Calculated properties

* wurtzite aluminum nitride [P6$_{3}$mc], nitrogen on the aluminum site (NAl), charge +1, spin 1/2, about Cs symmetry, nucleus: Al with 4 N at 1.85 to 1.98 Å, 2.8 Å from the atom with the most spin, mean of 2 alike: DD-PBE0 on HSE06 geometries (remark: the isotropic part lacks core polarization) isotropic hyperfine parameter a for ²⁷Al 33.5 MHz, ²⁷Al anisotropic hyperfine constant b (A∥ = a + 2b) 3.37 MHz
* α-aluminum oxide, germanium–vacancy defect pair (GeAl–VAl), charge 0, spin 1, about C1 symmetry, nucleus: Al with 6 O at 1.79 to 2.04 Å, 1.94 Å from the atom with the most spin, mean of 2 alike: DD-PBE0 on HSE06 geometries (remark: the ground state is unsure; the isotropic part lacks core polarization) isotropic hyperfine parameter a for ²⁷Al -8.09 MHz, ²⁷Al anisotropic hyperfine constant b (A∥ = a + 2b) 0.71 MHz